Computed values

## AgCuZnF6 [P-31c]
r2SCAN shifted to the HSE06 gap results
α_direct at λ = 589 nm: 0.00 per μm
ideal PCE at 0.5 μm absorber thickness (direct transitions only): 26.5 %

## alpha-Li2IrO3 [C2/m]
rVV10 results
atomic volume: 9.3 Å³/atom

## orthorhombic TbOsB2 [Pnma, No. 62]
r2SCAN meta-GGA results
electric field gradient Vzz at Os: 16.4 ×10²¹ V/m²
ηQ(Os): 0.75
magnitude of e²qQ/h at the Os site: 340 MHz
highest-frequency Os NQR line: 185 MHz
electric field gradient Vzz at B: 0.31 ×10²¹ V/m²
ηQ(B): 0.99

## wurtzite-derived MgGeN2, interstitial N
r2SCAN with HSE06 band edges results
charge-state transition level (+3/+2) referenced to the VBM: 0.12 eV

## GdRhPt [Imma]
r2SCAN meta-GGA results
electric field gradient Vzz at Pt: -23.8 ×10²¹ V/m²
ηQ(Pt): 0.12

## orthorhombic YFe6Co6 [Immm, No. 71]
r2SCAN with spin–orbit coupling results
MAE density: 0.038 MJ/m³
E_MAE: 0.0032 meV per magnetic atom

## trigonal LaAlTeO6 [P-31c, No. 163], hole transport
HSE06 with spin–orbit coupling results
thermopower at 600 K for a doping level of 1e+18 cm⁻³: 828 μV K⁻¹
thermopower at 600 K for a doping level of 1e+19 cm⁻³: 630 μV K⁻¹
thermopower at 600 K for a doping level of 1e+20 cm⁻³: 432 μV K⁻¹
thermopower at 600 K for a doping level of 1e+21 cm⁻³: 235 μV K⁻¹

## monoclinic InAl2N3 [Cc, No. 9]
r2SCAN meta-GGA results
powder d_eff: 1.96 pm/V
maximum SHG coefficient d for parallel pump and harmonic polarizations: 2.82 pm/V
Miller's delta: 0.028 pm/V